Simulation summary

surface reaction between Al(CH3)3Cl* and MoO2Cl* giving Al(CH3)2Cl* and MoO2(CH3)Cl* on molybdenum (321) | optB88-vdW//rev-vdW-DF2 (remark: the same calculation in rev-vdW-DF2 missed its lab check; close to its periodic image, so may depend on the cell's size; the barrier may be far too high, as the path may not begin at the reactant's lowest pose; only an estimate, as no saddle converged) | E_act vs. separately adsorbed reactants 0.17 eV
*CHNC(CH3)NC + *O → *CNC(CH3)NC + *OH on Ru(0001) | rev-vdW-DF2 (remark: this method missed its lab check) | E_act vs. separately adsorbed reactants 1.65 eV